Calculated properties

Q: What does r2SCAN+rVV10 give for 4H-SiC(000-1) with one H on each top C atom, after adsorbing 1.0 O per nm² (surface unit cell of 0.98 nm²) (remark: a rebuilt layer, which a real surface needn't reach; on the hexagonally stacked one of this polytype's two terraces)?
A: The avg. Bader partial charge, added O on 3 Si is -1.71 e and the mean O-Si bond length for added O bonded to 3 Si is 1.850 Å.